{"formula": "WMoSe2Te2", "sg": "P3m1", "xc": "PBE+D3(BJ)", "volume [Å³/atom]": 21.8}
{"formula": "Mg2CdZnO4", "sg": "P4/mmm", "case": "at 3 GPa", "xc": "PBE", "volume [Å³/atom]": 11.0}